{"compound": "ScAs3S6", "space_group": "P21/m", "system": "holes", "method": "HSE06 + SOC", "thermoelectric power at 600 K and a carrier density of 1e+18 cm⁻³ [μV/K]": 627, "thermoelectric power at 600 K and a carrier density of 1e+19 cm⁻³ [μV/K]": 429, "thermoelectric power at 600 K and a carrier density of 1e+20 cm⁻³ [μV/K]": 230, "thermoelectric power at 600 K and a carrier density of 1e+21 cm⁻³ [μV/K]": 34}
{"compound": "As2CaSr2", "space_group": "Ibam", "system": "electrons in the conduction band", "method": "HSE06 + SOC", "thermoelectric power at 600 K and a carrier density of 1e+18 cm⁻³ [μV/K]": -399, "thermoelectric power at 600 K and a carrier density of 1e+19 cm⁻³ [μV/K]": -217, "thermoelectric power at 600 K and a carrier density of 1e+20 cm⁻³ [μV/K]": -121, "thermoelectric power at 600 K and a carrier density of 1e+21 cm⁻³ [μV/K]": -76}
{"compound": "CaMo2O7", "space_group": "P2_1", "system": "holes", "method": "r2SCAN + SOC", "remark": "The holes are so heavy that they may hop rather than move in bands, which the calculation assumes", "thermoelectric power at 600 K and a carrier density of 1e+18 cm⁻³ [μV/K]": 864, "thermoelectric power at 600 K and a carrier density of 1e+19 cm⁻³ [μV/K]": 665, "thermoelectric power at 600 K and a carrier density of 1e+20 cm⁻³ [μV/K]": 467, "thermoelectric power at 600 K and a carrier density of 1e+21 cm⁻³ [μV/K]": 268}
{"compound": "Rh2O3(III)-type indium oxide", "system": "electrons in the conduction band", "method": "r2SCAN + SOC", "thermoelectric power at 600 K and a carrier density of 1e+18 cm⁻³ [μV/K]": -369, "thermoelectric power at 600 K and a carrier density of 1e+19 cm⁻³ [μV/K]": -183, "thermoelectric power at 600 K and a carrier density of 1e+20 cm⁻³ [μV/K]": -55}
{"compound": "Cu2CdGeTe3S", "space_group": "Cm", "system": "electrons", "method": "r2SCAN + SOC", "remark": "The undoped crystal's own electrons and holes change the coefficient by 10 μV/K or more up to 10¹⁸ per cm³ at 300 K, up to 10¹⁹ at 600 K and up to 10¹⁹ at 900 K, and the second set's often at heavier doping and lower temperature too. Those values hang on the gap, and on giving electrons and holes the same relaxation time. r2SCAN usually makes a gap too narrow. HSE06 gives these bands a gap of 0.66 eV", "thermoelectric power at 600 K and a carrier density of 1e+18 cm⁻³ [μV/K]": -96, "thermoelectric power at 600 K and a carrier density of 1e+19 cm⁻³ [μV/K]": -196, "thermoelectric power at 600 K and a carrier density of 1e+20 cm⁻³ [μV/K]": -109}
{"compound": "In5SnSb3Te", "space_group": "P1", "system": "holes", "method": "HSE06 + SOC", "thermoelectric power at 600 K and a carrier density of 1e+18 cm⁻³ [μV/K]": -39, "thermoelectric power at 600 K and a carrier density of 1e+19 cm⁻³ [μV/K]": 265, "thermoelectric power at 600 K and a carrier density of 1e+20 cm⁻³ [μV/K]": 142, "thermoelectric power at 600 K and a carrier density of 1e+21 cm⁻³ [μV/K]": 48}
{"compound": "alpha-potassium nitrate", "system": "electrons in the conduction band", "method": "HSE06 + SOC", "thermoelectric power at 600 K and a carrier density of 1e+18 cm⁻³ [μV/K]": -671, "thermoelectric power at 600 K and a carrier density of 1e+19 cm⁻³ [μV/K]": -473, "thermoelectric power at 600 K and a carrier density of 1e+20 cm⁻³ [μV/K]": -278, "thermoelectric power at 600 K and a carrier density of 1e+21 cm⁻³ [μV/K]": -112}
{"compound": "CuAu-ordered copper indium sulfide", "system": "holes", "method": "HSE06 + SOC", "thermoelectric power at 600 K and a carrier density of 1e+18 cm⁻³ [μV/K]": 684, "thermoelectric power at 600 K and a carrier density of 1e+19 cm⁻³ [μV/K]": 486, "thermoelectric power at 600 K and a carrier density of 1e+20 cm⁻³ [μV/K]": 292, "thermoelectric power at 600 K and a carrier density of 1e+21 cm⁻³ [μV/K]": 119}
{"compound": "Ba6H26Mg7", "space_group": "Immm", "system": "electrons in the conduction band", "method": "r2SCAN + SOC", "thermoelectric power at 600 K and a carrier density of 1e+18 cm⁻³ [μV/K]": -630, "thermoelectric power at 600 K and a carrier density of 1e+19 cm⁻³ [μV/K]": -432, "thermoelectric power at 600 K and a carrier density of 1e+20 cm⁻³ [μV/K]": -234, "thermoelectric power at 600 K and a carrier density of 1e+21 cm⁻³ [μV/K]": -50}
{"compound": "NbO6SrV", "space_group": "P3", "system": "holes", "method": "HSE06 + SOC", "thermoelectric power at 600 K and a carrier density of 1e+18 cm⁻³ [μV/K]": 863, "thermoelectric power at 600 K and a carrier density of 1e+19 cm⁻³ [μV/K]": 665, "thermoelectric power at 600 K and a carrier density of 1e+20 cm⁻³ [μV/K]": 467, "thermoelectric power at 600 K and a carrier density of 1e+21 cm⁻³ [μV/K]": 270}
{"compound": "Bi2O2S3Sr2", "space_group": "C2/m", "system": "electrons in the conduction band", "method": "HSE06 + SOC", "thermoelectric power at 600 K and a carrier density of 1e+18 cm⁻³ [μV/K]": -629, "thermoelectric power at 600 K and a carrier density of 1e+19 cm⁻³ [μV/K]": -431, "thermoelectric power at 600 K and a carrier density of 1e+20 cm⁻³ [μV/K]": -239, "thermoelectric power at 600 K and a carrier density of 1e+21 cm⁻³ [μV/K]": -63}
{"compound": "KNaO7S2", "space_group": "P-1", "system": "electrons in the conduction band", "method": "HSE06 + SOC", "thermoelectric power at 600 K and a carrier density of 1e+18 cm⁻³ [μV/K]": -509, "thermoelectric power at 600 K and a carrier density of 1e+19 cm⁻³ [μV/K]": -313, "thermoelectric power at 600 K and a carrier density of 1e+20 cm⁻³ [μV/K]": -136}
{"compound": "Ca4MgS5", "space_group": "Immm", "system": "electrons in the conduction band", "method": "HSE06 + SOC", "thermoelectric power at 600 K and a carrier density of 1e+18 cm⁻³ [μV/K]": -588, "thermoelectric power at 600 K and a carrier density of 1e+19 cm⁻³ [μV/K]": -391, "thermoelectric power at 600 K and a carrier density of 1e+20 cm⁻³ [μV/K]": -201, "thermoelectric power at 600 K and a carrier density of 1e+21 cm⁻³ [μV/K]": -63}
{"compound": "O7PVZn2", "space_group": "Cm", "system": "electrons in the conduction band", "method": "r2SCAN + SOC", "remark": "The electrons are so heavy that they may hop rather than move in bands, which the calculation assumes", "thermoelectric power at 600 K and a carrier density of 1e+18 cm⁻³ [μV/K]": -805, "thermoelectric power at 600 K and a carrier density of 1e+19 cm⁻³ [μV/K]": -607, "thermoelectric power at 600 K and a carrier density of 1e+20 cm⁻³ [μV/K]": -409, "thermoelectric power at 600 K and a carrier density of 1e+21 cm⁻³ [μV/K]": -213}
{"compound": "Cd(CH4N2S)2(SCN)2·2H2O", "space_group": "P-1", "system": "holes", "method": "r2SCAN + SOC", "remark": "The holes are so heavy that they may hop rather than move in bands, which the calculation assumes", "thermoelectric power at 600 K and a carrier density of 1e+18 cm⁻³ [μV/K]": 733, "thermoelectric power at 600 K and a carrier density of 1e+19 cm⁻³ [μV/K]": 534, "thermoelectric power at 600 K and a carrier density of 1e+20 cm⁻³ [μV/K]": 335, "thermoelectric power at 600 K and a carrier density of 1e+21 cm⁻³ [μV/K]": 129}
{"compound": "SmOBr (samarium oxybromide)", "space_group": "P4/nmm", "system": "holes", "method": "r2SCAN + SOC", "thermoelectric power at 600 K and a carrier density of 1e+18 cm⁻³ [μV/K]": 720, "thermoelectric power at 600 K and a carrier density of 1e+19 cm⁻³ [μV/K]": 522, "thermoelectric power at 600 K and a carrier density of 1e+20 cm⁻³ [μV/K]": 325, "thermoelectric power at 600 K and a carrier density of 1e+21 cm⁻³ [μV/K]": 141}
{"compound": "witherite (barium carbonate)", "space_group": "Pnma", "system": "electrons in the conduction band", "method": "r2SCAN + SOC", "thermoelectric power at 600 K and a carrier density of 1e+18 cm⁻³ [μV/K]": -574, "thermoelectric power at 600 K and a carrier density of 1e+19 cm⁻³ [μV/K]": -377, "thermoelectric power at 600 K and a carrier density of 1e+20 cm⁻³ [μV/K]": -190, "thermoelectric power at 600 K and a carrier density of 1e+21 cm⁻³ [μV/K]": -57}
{"compound": "SrAlO(BO3)", "space_group": "Pccn", "system": "electrons", "method": "r2SCAN + SOC", "thermoelectric power at 600 K and a carrier density of 1e+18 cm⁻³ [μV/K]": -498, "thermoelectric power at 600 K and a carrier density of 1e+19 cm⁻³ [μV/K]": -303, "thermoelectric power at 600 K and a carrier density of 1e+20 cm⁻³ [μV/K]": -128}
{"compound": "Ca4Fe3H22Mg4", "space_group": "P-43m", "system": "electrons in the conduction band", "method": "HSE06 + SOC", "thermoelectric power at 600 K and a carrier density of 1e+18 cm⁻³ [μV/K]": -679, "thermoelectric power at 600 K and a carrier density of 1e+19 cm⁻³ [μV/K]": -482, "thermoelectric power at 600 K and a carrier density of 1e+20 cm⁻³ [μV/K]": -292, "thermoelectric power at 600 K and a carrier density of 1e+21 cm⁻³ [μV/K]": -130}
{"compound": "Ca4OPSb", "space_group": "I4mm", "system": "holes", "method": "HSE06 + SOC", "thermoelectric power at 600 K and a carrier density of 1e+18 cm⁻³ [μV/K]": 539, "thermoelectric power at 600 K and a carrier density of 1e+19 cm⁻³ [μV/K]": 345, "thermoelectric power at 600 K and a carrier density of 1e+20 cm⁻³ [μV/K]": 181, "thermoelectric power at 600 K and a carrier density of 1e+21 cm⁻³ [μV/K]": 81}
{"compound": "Rh2MoO6", "space_group": "P42/mnm", "system": "holes", "method": "HSE06 + SOC", "thermoelectric power at 600 K and a carrier density of 1e+18 cm⁻³ [μV/K]": 233, "thermoelectric power at 600 K and a carrier density of 1e+19 cm⁻³ [μV/K]": 577, "thermoelectric power at 600 K and a carrier density of 1e+20 cm⁻³ [μV/K]": 392, "thermoelectric power at 600 K and a carrier density of 1e+21 cm⁻³ [μV/K]": 198}
{"compound": "CdKN3O6", "space_group": "R3", "system": "holes", "method": "HSE06 + SOC", "thermoelectric power at 600 K and a carrier density of 1e+18 cm⁻³ [μV/K]": 769, "thermoelectric power at 600 K and a carrier density of 1e+19 cm⁻³ [μV/K]": 571, "thermoelectric power at 600 K and a carrier density of 1e+20 cm⁻³ [μV/K]": 372, "thermoelectric power at 600 K and a carrier density of 1e+21 cm⁻³ [μV/K]": 173}
{"compound": "CaP2Sr2", "space_group": "Cmc2_1", "system": "electrons in the conduction band", "method": "HSE06 + SOC", "thermoelectric power at 600 K and a carrier density of 1e+18 cm⁻³ [μV/K]": -499, "thermoelectric power at 600 K and a carrier density of 1e+19 cm⁻³ [μV/K]": -304, "thermoelectric power at 600 K and a carrier density of 1e+20 cm⁻³ [μV/K]": -136, "thermoelectric power at 600 K and a carrier density of 1e+21 cm⁻³ [μV/K]": -79}
{"compound": "tetragonal ruthenium sesquisilicide", "space_group": "P-4c2", "system": "holes", "method": "r2SCAN + SOC", "remark": "The undoped crystal's own electrons and holes change the coefficient by 10 μV/K or more up to 10¹⁸ per cm³ at 600 K and up to 10¹⁹ at 900 K, and the second set's often at heavier doping and lower temperature too. Those values hang on the gap, and on giving electrons and holes the same relaxation time. HSE06 gives these bands a gap of 0.87 eV", "thermoelectric power at 600 K and a carrier density of 1e+18 cm⁻³ [μV/K]": 428, "thermoelectric power at 600 K and a carrier density of 1e+19 cm⁻³ [μV/K]": 310, "thermoelectric power at 600 K and a carrier density of 1e+20 cm⁻³ [μV/K]": 150, "thermoelectric power at 600 K and a carrier density of 1e+21 cm⁻³ [μV/K]": 75}
{"compound": "CdKSb", "space_group": "P4/nmm", "system": "electrons in the conduction band", "method": "HSE06 + SOC", "thermoelectric power at 600 K and a carrier density of 1e+18 cm⁻³ [μV/K]": -95, "thermoelectric power at 600 K and a carrier density of 1e+19 cm⁻³ [μV/K]": -163, "thermoelectric power at 600 K and a carrier density of 1e+20 cm⁻³ [μV/K]": -86}
{"compound": "rock-salt GeSe", "space_group": "Fm-3m", "system": "electrons", "method": "HSE06 + SOC", "thermoelectric power at 600 K and a carrier density of 1e+18 cm⁻³ [μV/K]": 28, "thermoelectric power at 600 K and a carrier density of 1e+19 cm⁻³ [μV/K]": -242, "thermoelectric power at 600 K and a carrier density of 1e+20 cm⁻³ [μV/K]": -165, "thermoelectric power at 600 K and a carrier density of 1e+21 cm⁻³ [μV/K]": -91}
{"compound": "Nb12O33W", "space_group": "C2", "system": "electrons in the conduction band", "method": "r2SCAN + SOC", "thermoelectric power at 600 K and a carrier density of 1e+18 cm⁻³ [μV/K]": -595, "thermoelectric power at 600 K and a carrier density of 1e+19 cm⁻³ [μV/K]": -397, "thermoelectric power at 600 K and a carrier density of 1e+20 cm⁻³ [μV/K]": -206, "thermoelectric power at 600 K and a carrier density of 1e+21 cm⁻³ [μV/K]": -66}
{"compound": "BiSbTe3", "space_group": "R3m", "system": "electrons", "method": "HSE06 + SOC", "thermoelectric power at 600 K and a carrier density of 1e+18 cm⁻³ [μV/K]": 9, "thermoelectric power at 600 K and a carrier density of 1e+19 cm⁻³ [μV/K]": -70, "thermoelectric power at 600 K and a carrier density of 1e+20 cm⁻³ [μV/K]": -88}
{"compound": "Ag2HgGeSe3S", "space_group": "Cm", "system": "electrons", "method": "HSE06 + SOC", "thermoelectric power at 600 K and a carrier density of 1e+18 cm⁻³ [μV/K]": -326, "thermoelectric power at 600 K and a carrier density of 1e+19 cm⁻³ [μV/K]": -150, "thermoelectric power at 600 K and a carrier density of 1e+20 cm⁻³ [μV/K]": -51}
{"compound": "Be2Ge2AsP3", "space_group": "C2", "system": "holes", "method": "HSE06 + SOC", "thermoelectric power at 600 K and a carrier density of 1e+18 cm⁻³ [μV/K]": 568, "thermoelectric power at 600 K and a carrier density of 1e+19 cm⁻³ [μV/K]": 374, "thermoelectric power at 600 K and a carrier density of 1e+20 cm⁻³ [μV/K]": 199, "thermoelectric power at 600 K and a carrier density of 1e+21 cm⁻³ [μV/K]": 73}
{"compound": "half-Heusler PdSnTi", "space_group": "F-43m", "system": "electrons in the conduction band", "method": "r2SCAN + SOC", "remark": "The undoped crystal's own electrons and holes change the coefficient by 10 μV/K or more up to 10¹⁹ per cm³ at 600 K and up to 10²⁰ at 900 K, and the second set's often at heavier doping and lower temperature too. Those values hang on the gap, and on giving electrons and holes the same relaxation time. HSE06 gives these bands a gap of 0.71 eV", "thermoelectric power at 600 K and a carrier density of 1e+18 cm⁻³ [μV/K]": -200, "thermoelectric power at 600 K and a carrier density of 1e+19 cm⁻³ [μV/K]": -458, "thermoelectric power at 600 K and a carrier density of 1e+20 cm⁻³ [μV/K]": -300, "thermoelectric power at 600 K and a carrier density of 1e+21 cm⁻³ [μV/K]": -131}
{"compound": "rock-salt tin selenide", "space_group": "Fm-3m", "system": "electrons in the conduction band", "method": "HSE06 + SOC", "thermoelectric power at 600 K and a carrier density of 1e+18 cm⁻³ [μV/K]": -50, "thermoelectric power at 600 K and a carrier density of 1e+19 cm⁻³ [μV/K]": -149, "thermoelectric power at 600 K and a carrier density of 1e+20 cm⁻³ [μV/K]": -149, "thermoelectric power at 600 K and a carrier density of 1e+21 cm⁻³ [μV/K]": -52}